{"formula": "amorphous SiO2 with 4.1 OH per nm²", "case": "reaction [C4H10O2Si]H* + MoCl5 → [C4H10O2Si]MoCl4* + HCl at a full inhibitor layer of butyltrihydroxysilane (bound by Si(nBu)(OH)3 + H* → SiC4H11O2* + H2O; 2.8 per nm²), 1.45 nm² cell", "xc": "r2SCAN+rVV10", "remark": "not checked against measurements; an unconfirmed saddle; one patch of a glass that a learned potential made; the slab has a lower form", "transition-state energy (relative to the separated reactants) [eV]": -0.11, "activation barrier (from the adsorbed state) [eV]": 0.98}
{"formula": "pristine TiN(100)", "case": "reaction Mo(NtBu)2(NMe2)2 → Mo(NtBu)2(NMe2)* + NMe2* (Mo(NtBu)2(NMe2)2 = bis(tert-butylimido)bis(dimethylamido)molybdenum) at a full inhibitor layer of butylphosphonic acid (bound by BuPO3H2 → PC4H10O3* + ½ H2; 5.6 per nm²), 1.78 nm² cell", "xc": "optB88-vdW//r2SCAN+rVV10", "remark": "not checked against measurements; a surface atom is drawn up, over an unknown barrier; from a constrained structure, not a true saddle; its electronic state is in doubt; the inhibitors move aside, over an unknown barrier", "transition-state energy (relative to the separated reactants) [eV]": 8.57, "activation barrier (from the adsorbed state) [eV]": 9.39, "shift of the transition-state energy by the inhibitor (inhibited less uninhibited surface, each at its best site) [eV]": 11.19}
{"formula": "OH-terminated amorphous HfO2 (6.7 groups/nm²) bearing Ru(dmbd)(CO)2* formed from Ru(dmbd)(CO)3 by CO elimination", "case": "reaction Ru(dmbd)(CO)2* + H2 → Ru(dmbd)(CO)2(H2) (which leaves the surface), 1.19 nm² cell", "xc": "optB88-vdW//r2SCAN+rVV10", "remark": "not checked against measurements; a lower path may exist; one patch of a glass that a learned potential made; the precursor's own reaction is doubtful; the reference surface relaxed to a lower form; the saddle may be that of another motion", "transition-state energy (relative to the separated reactants) [eV]": 0.49}
{"formula": "Ru(0001) (clean surface)", "case": "reaction [C5H14NSi]* + HfI4 → I* + [C5H14NSi]HfI3* at a full inhibitor layer of (dimethylamino)trimethylsilane (bound by SiMe3(NMe2) → SiC5H14N* + ½ H2; 1.9 per nm²), 1.57 nm² cell", "xc": "r2SCAN+rVV10", "remark": "not checked against measurements; an unconfirmed saddle", "transition-state energy (relative to the separated reactants) [eV]": -0.01, "activation barrier (from the adsorbed state) [eV]": 0.42}
{"formula": "a-Al2O3 with 7.2 F/nm²", "case": "reaction [C6H7N]* + MoO2Cl2 → [C6H7N]·MoO2Cl2 at a full inhibitor layer of aniline (bound by aniline → aniline*; 0.9 per nm²), 1.11 nm² cell", "xc": "HSE06-D3(BJ)//r2SCAN+rVV10", "remark": "not checked against measurements; one patch of a glass that a learned potential made; the slab has a lower form", "transition-state energy (relative to the separated reactants) [eV]": 0.42, "activation barrier (from the adsorbed state) [eV]": 1.51, "reaction energy (from the separated reactants to the adsorbed products) [eV]": 0.41, "reaction energy (from the separated reactants to the separated products) [eV]": 1.55}
{"formula": "amorphous Si3N4 with 4.3 NH2 and 4.3 NH per nm²", "case": "reaction [C4H10O3Si]H* + Ru(EtCp)2 → [C4H10O3Si]Ru(EtCp)* + EtCpH (Ru(EtCp)2 = bis(ethylcyclopentadienyl)ruthenium) at a full inhibitor layer of butyltrihydroxysilane (bound by Si(nBu)(OH)3 + NH2* → SiC4H11O3* + NH3; 3.4 per nm²), 1.16 nm² cell", "xc": "rev-vdW-DF2//r2SCAN+rVV10", "remark": "not checked against measurements; its edge-sharing tetrahedra may be unusually reactive; one patch of a glass that a learned potential made; the slab has a lower form", "transition-state energy (relative to the separated reactants) [eV]": 2.28, "activation barrier (from the adsorbed state) [eV]": 3.14, "reaction energy (from the separated reactants to the adsorbed products) [eV]": 1.60, "reaction energy (from the separated reactants to the separated products) [eV]": 2.27}
{"formula": "bare W(110)", "case": "reaction Mo(NMe2)4 → Mo(NMe2)3* + NMe2* (Mo(NMe2)4 = tetrakis(dimethylamido)molybdenum) at a full inhibitor layer of (dimethylamino)trimethylsilane (bound by SiMe3(NMe2) → SiC5H14N* + ½ H2; 2.0 per nm²), 1.48 nm² cell", "xc": "rev-vdW-DF2//r2SCAN+rVV10", "remark": "not checked against measurements; the inhibitors move aside, over an unknown barrier", "transition-state energy (relative to the separated reactants) [eV]": 1.95, "activation barrier (from the adsorbed state) [eV]": 2.47, "shift of the transition-state energy by the inhibitor (inhibited less uninhibited surface, each at its best site) [eV]": 6.18}
{"formula": "bare Cu(111)", "case": "reaction Hf(NO3)4 → HfN4O12* (with its ring open) at a full inhibitor layer of butanethiol (bound by BuSH → C4H9S* + ½ H2; 6.1 per nm²), less one molecule per cell,, 1.48 nm² cell", "xc": "optB88-vdW//r2SCAN+rVV10", "remark": "not checked against measurements; from a constrained structure, not a true saddle; the inhibitors move aside, over an unknown barrier; the top may be a constrained point on the way into the layer", "transition-state energy (relative to the separated reactants) [eV]": 1.04}
{"formula": "porous carbon-doped oxide (SiCOH) with a methyl-to-silicon ratio of 2:3 (Si27C18O45H54 supercell)", "case": "reaction Si-CH3 + NH3 → Si-NH2 + CH4 of one molecule with one Si-CH3 bond, mean over 3 typical bonds", "xc": "r2SCAN+rVV10", "remark": "barely checked against measurements; the glass is a bond-switching model; probably about 0.2 eV too low, to judge by coupled cluster on molecules", "transition-state energy (relative to the free gas and the empty glass) [eV]": 2.15, "activation barrier (from the molecule's lowest state beside the bond) [eV]": 2.48}
{"formula": "bare C54-TiSi2(001)", "case": "reaction MoCl5 → MoCl5* (between the inhibitors) at a full inhibitor layer of butylphosphonic acid (bound by BuPO3H2 → PC4H10O3* + H*; 3.8 per nm²), 1.57 nm² cell", "xc": "optB88-vdW//r2SCAN+rVV10", "remark": "not checked against measurements; the slab has a lower form; the top may be a constrained point on the way into the layer", "transition-state energy (relative to the separated reactants) [eV]": -1.55}